Simulation summary

At the r²SCAN level, IrGa$_{4}$Al [I4/mcm] ((001) biaxial strain, ε = -2.4%) shows a lattice parameter a of 6.282 Å, a c-axis lattice parameter of 9.787 Å, a density ρ of 8.566 g cm⁻³, an average nearest-neighbor distance ⟨d$_{NN}$⟩ of 2.568 Å, a minimum first-shell distance around Ir of 2.447 Å and a longest Ir bond length in the first coordination shell of 2.628 Å.
At the r2SCAN-L level, ZrNbC [P-3m1] (at 10 GPa) shows a DOS within ~0.4 eV of E$_{F}$ of 0.688 states/eV per atom.